[r2SCAN] TcOsMg₂O₆ [R3]: formation energy per atom = -1.94 eV/atom
[r2SCAN0, of the electrons alone, at long wavelengths] HfK₂O₃ [Pmc2₁]: linear birefringence = 0.047, refractive index n = 1.591
[r2SCAN] ReRb₃O₅ (101) surface [P4̄2₁m]: surface energy σ = 0.31 J m⁻²
[HSE06] In₅Ta₅O₄CN₂F₂₀ [Cm] (remark: with spin-orbit coupling): signed distance to the hull of all other phases (positive above) = 31 meV per atom